Simulation summary

HSE06 (relaxed in HSE06) run on a-InGaZnO4 containing one V_O (cooling rate = 270 K/ps), 168-atom sample no. 7, Fermi level at the conduction band minimum, against ½O2 (remark: a learned potential made the glass; not checked against measurements) finished: formation energy at the most stable site (charge 0) = 2.52 eV